Crystal  Symmetry  Theory  Remark  Energy of mixing from Na2O and Li2O in the Fm-3m structure [meV/atom]
NaLi7O4  P-43m  GGA-PBE  doubtful: it includes the strain energy of another functional's geometry  64.50